Simulation summary

- Ga₂SnTe (I4̄2d, tetragonal), (110) surface plane, film thickness 13.1 Å: GGA-PBEsol ionization potential 4.42 eV
- Hf₂Zr₂Nb₃N₇ (C2/m, monoclinic), (001) surface plane, film thickness 14.0 Å: GGA-PBEsol work function 2.81 eV
- Ca3InN3 (Cmcm), neutral Ca vacancy (site 2 of 2), 28-atom cell, from the pure elements: AM05 (remark: doubtful: it includes the strain energy of another functional's geometry) defect formation energy 5.96 eV
- La₂CoAl₈ (Cmmm, orthorhombic), gallium dopant on an aluminum site (GaAl) (site 3 of 3), substituted fraction x = 1/24: r²SCAN N(E) within ~0.4 eV of E_F 0.330 states/eV per atom
- TiRhGe (P63/mmc): GGA-PBEsol formation energy per atom -0.79 eV/atom
- cubic Laves phase TaCr₂, silver dopant on a tantalum site (AgTa), substituted fraction x = 1/8: GAM N(E) within ~0.4 eV of E_F 0.918 states/eV per atom
- TlInF₃ (C2/m, monoclinic), (110) surface plane, film thickness 8.4 Å: HSE calculated energy gap 3.77 eV
- Mg₄La₂PtAg (Amm2, orthorhombic), (010) surface plane, film thickness 6.6 Å: r2SCAN+SOC work function 3.17 eV